Calculated properties

1. cubic In₂O₃ (Ia-3) doped with 1.9×10²¹ cm⁻³ Sc (6.25% of the In sites), periodic array of neutral dopants, site beside 6 O, at the undoped r2SCAN lattice, site symmetry 2, no spin-orbit coupling: DFT-r2SCAN (remark: not checked against measurements; another form is close in energy, and other methods may prefer it) zone-folding-corrected conduction-band group velocity relative to the undoped band's, at the Fermi level that one electron per dopant would give 0.97, spectral weight retained by the unfolded CB at the energy that one electron per dopant would fill it to 95 %, Sc character of the conduction band at the Fermi level corresponding to one electron per dopant 1.4 %, host CB weight on the substitution site before doping (at EF for one electron per dopant) 3.4 %
2. Ge-Si bond breaking by HF₂⁻(aq) in SiGe modeled as a Ge(OH)₂F-SiH₃ cluster, 3 further explicit waters, etchant at 1 mol/L, associative path: ωB97M-V/SMD//B3LYP-D4 (remark: this method missed its lab check) free energy of the pre-reaction complex with respect to the isolated reactants at 25 °C 15.9 kJ/mol, G_rel of the Ge–F bond-forming, H-transfer transition state TS1 (25 °C, zero at separated reactants) 27.6 kJ/mol, ΔG for forming the first intermediate, an adduct, from the separate reactants at 25 °C 6.0 kJ/mol, free energy of the second transition state (Ge–F bond formation and hydrogen transfer) with respect to the isolated reactants at 25 °C 58.2 kJ/mol, free energy of intermediate 2 (an adduct) with respect to the isolated reactants at 25 °C 24.3 kJ/mol, ΔG(separated reactants → Ge-Si cleavage TS3) at 25 °C 152.3 kJ/mol
3. the reaction BH* → B* + H* on Mo(110) precovered with 23.2 B per nm², 1.12 nm² cell: r²SCAN+rVV10//rev-vdW-DF2 (remark: not checked against measurements) ΔEr (each adsorbed species calculated separately) -0.57 eV
4. t-HfO₂ (112) slab in vacuum (P42/nmc, 8 cation layers), indexed on a 3.6 × 3.6 × 5.2 Å cell, bare: r²SCAN+rVV10 (remark: not checked against measurements) bulk energy of the parent phase with respect to monoclinic P21/c bulk 127.8 meV per cation
5. substitutional N at the Si site 3.0 Å below the Co/Si-terminated CoSi(100) surface, N relaxes off the site: r²SCAN+rVV10 on rescaled rev-vdW-DF2 geometries (remark: the same calculation in rev-vdW-DF2 missed its lab check on pure metals; the slab may have a lower magnetic state; run without spin, though it may be magnetic) impurity segregation energy, E(this site) − E(same site type 4.4 Å deep) -0.46 eV
6. low-density amorphous InGaZnO₄ (5.53 g/cm³), In atom (bonded to 5 O at 2.07 to 2.19 Å), defect-free, quenched sample 3: HSE06 on r²SCAN geometries (remark: such values missed their lab check, which had only other elements; a learned potential made the glass) ¹¹⁵In quadrupolar coupling constant C_Q 205 MHz
7. low-cristobalite SiO₂(101) with 4.9 single silanol groups per square nanometre, reaction O-SiMe2(NMe2)* + N2H4 → O-SiMe2(NHNH2)* + HNMe2 (co-reactant's ligand exchange; following O-H* + SiMe2(NMe2)2 → O-SiMe2(NMe2)* + HNMe2; the grafted Si is bonded to one O of the surface), 1.63 nm² cell: r²SCAN+rVV10 formed Si-N bond length in the final state (FS) 1.78 angstrom, formed H-O bond length in the final state (FS) 1.01 angstrom
8. elemental ruthenium [P6₃/mmc], close-packed steps, alternately of type A and type B, between (0001) terraces, unreconstructed, one layer high, from the vicinal (0 1 -1 12) surface with terraces 14.0 Å wide, mean of two alternating steps: RPBE on rescaled PBEsol geometries (remark: such dipoles came out smaller than the few measured ones) step-edge dipole p_step per unit cell along the step (positive if the work function drops) 0.181 D
9. copper interstitial in amorphous MgSiO₃, charge 0, mean over cells: r²SCAN+rVV10 on r²SCAN geometries (remark: not checked against measurements; a learned potential made the glass) diffusion barrier for 10 Å of travel starting at the global-minimum site 1.63 eV
10. lone Co adatom on stepped Rh(111) at the B step (triangular microfacet): r²SCAN+rVV10 (remark: this method missed its lab check on barriers; the slab's magnetism may be an artefact) migration barrier on the upper terrace, by hopping 0.172 eV, hop barrier for an adatom attached at the step's foot, moving along the step 0.429 eV, step-descent barrier by hopping, from the upper step edge 0.601 eV, ES barrier for descent by hopping, E_saddle(step) − E_saddle(terrace) 0.498 eV, Eex for descent of the step (from the upper edge) 0.362 eV, step-edge (Ehrlich–Schwoebel) barrier for interlayer exchange, descent saddle minus terrace saddle 0.259 eV
11. otherwise hydrogen-terminated Si(001) 2x1 surface, reaction GeH2(g) → GeH2* (addition to dangling bonds; the Ge atom bridges the two sites) at the two atoms of one dimer (bare Si and bare Si), 2.36 nm² cell: RPBE//r²SCAN+rVV10 (remark: not checked against measurements) ΔE_rxn from the separated reactants to the product -2.40 eV
12. baddeleyite (zirconium oxide), C_O-V_O complex, charge +1, spin 1/2, on the O site with 4 Zr at a mean 2.21 Å and the O site with 3 Zr at a mean 2.09 Å, about C1 symmetry, nucleus: O with 3 Zr at 2.03 to 2.19 Å, 3.05 Å from the atom with the most spin: DFT-HSE06 (remark: this charge is never the stable one) ¹⁷O HFC principal value Aii (lowest in magnitude) -0.75 MHz, intermediate-magnitude principal value of the ¹⁷O hyperfine tensor -0.87 MHz, ¹⁷O HFC principal value Aii (greatest in magnitude) -12.2 MHz, core-polarization contribution to the ¹⁷O isotropic hyperfine coupling constant 3.09 MHz
13. OH/NH-terminated β-Si₃N₄(0001) (6.0 OH/nm², 6.0 NH/nm²), etch step (*N)2(*NH)SiF + H2O(g) → (*N)(*NH)SiF(OH) + *NH (H2O breaking the Si-N back bond (to *N)), 1.50 nm² cell: r²SCAN+rVV10 (remark: the saddle covers only a later part of the step; the saddle may be that of another motion; the surface is metastable, as it has a lower form) ΔZPE‡ (relative to the adsorbed state) -0.02 eV, zero-point energy correction to the TS energy with respect to the isolated reactants 0.07 eV
14. hydroxylated α-Al₂O₃(0001) (15.3 bridging OH per nm²) with adsorbed Fe(CO)₅, coverage 0.73 per nm², intact: r²SCAN+rVV10 substrate deformation energy E_def,sub 0.03 eV, energy cost of distorting the adsorbate from its free geometry to its adsorbed geometry 0.10 eV, adsorbate-surface interaction energy E_int at the adsorbed geometry -0.75 eV, ΔEc,nl on adsorption (nonlocal dispersion term) -0.41 eV
15. gaseous SnCl(NH2)2, name: diamidochlorotin: B2GP-PLYP-D3(BJ)//ωB97X-D3(BJ) (remark: not checked against measurements) vertical ionization potential 8.05 eV, IE_ad 7.29 eV, vertical electron affinity (VEA) 1.93 eV, adiabatic EA 2.77 eV, vertical photodetachment energy of the anion 3.54 eV
16. InGaZnO4 (R3m) with Ta on 25% of the In sites (3.1×10²¹ cm⁻³), crystal with Ga and Zn in separate layers, periodic array of neutral dopants, at the undoped r2SCAN lattice, no spin-orbit coupling: TASK on r²SCAN geometries (remark: not checked against measurements; dopant states pin the Fermi level, so the carrier count is an estimate) spin magnetic moment per dopant atom 1.19 μB, on-site magnetic moment of tantalum 0.87 μB, moment carried by the atoms neighbouring tantalum -0.10 μB
17. SiClCH3 adsorbed on Si-terminated PtSi(011) (axes b < a < c): rev-vdW-DF2 Bader charge on the adsorbate (net) 0.34 e, ΔΦ upon adsorption (1 adsorbate per 1.58 nm²) -0.02 eV, highest unscaled harmonic adsorbate frequency ω_max 3031 1/cm
18. bare W(110), ordered monolayer of the phosphonic acid C12H11O3P (R-PO(OH)2 → RPO3H* + ½ H2, R = biphenyl-4-yl), 4.04 molecules per nm², 2 per cell: optB88-vdW on rev-vdW-DF2 geometries (remark: this kind of calculation missed its lab check; such changes were mostly too negative; noisy by about 0.05 eV) ΔΦ -2.74 eV
19. Σ83 (735)[11-2] symmetric tilt grain boundary in CsCl-type RhAl: RPBE (remark: not checked against measurements) separation work 2.46 J m⁻²
20. CHCHCHCCHCO on Ir(111): r²SCAN+rVV10//rev-vdW-DF2 (remark: the same calculation in rev-vdW-DF2 missed its lab check) formation energy referenced to gas-phase CH₄, H₂O and H₂ 6.03 eV
21. Na–As pair (neutral atoms, isolated), lowest electronic state found, head-on collision, by centre-of-mass energy: scalar-relativistic ωB97M-V (remark: not checked against measurements) minimum internuclear distance at a collision energy of 1000 eV 0.4485 angstrom, minimum internuclear distance at a collision energy of 3000 eV 0.2957 angstrom
22. oxygen vacancy with incorporated nitrogen near the interface between amorphous Al₂O₃ and the amorphous InGaZn₄O₇ beneath it, 0.2 Å into the amorphous InGaZn4O7 from interface 2: DFT-r2SCAN (remark: one site in one model; a metastable level in HSE06; the glass itself may hold the carrier; the same calculation in HSE06 missed its lab check) (0/-1) charge transition level above the a-InGaZn₄O₇ VBM 0.87 eV
23. R3m InGaZnO₄ with Si substituted for 6.25% of the In atoms (7.7×10²⁰ cm⁻³), crystal with Ga and Zn in separate layers, periodic array of neutral dopants, at the undoped r2SCAN lattice, no spin-orbit coupling: DFT-r2SCAN (remark: not checked against measurements) doped-to-undoped band velocity ratio at the Fermi surface, corrected for supercell band folding 0.99, spectral weight retained by the unfolded band at EF 98 %, Si contribution to the band at the Fermi level 0.7 %, pre-doping band weight on the replaced atom at EF 1.8 %
24. free-standing 2H-WS₂ monolayer with C at the S site: rev-vdW-DF2 (remark: not checked against measurements) formation energy when neutral (from graphite and α-S) 3.65 eV